Simulation summary

tetragonal SnPbGe2 in P-4m2, no. 115 (+0.75% uniaxial strain along [100]) was studied in DFT-LDA, where its volume equals 28.4 Å3/atom.
Within PBEsol+SOC, MoC in P63/mmc (on the lattice of MoN) is found to have a density of states within about 0.2 eV of the Fermi energy of 0.333 states/eV per atom.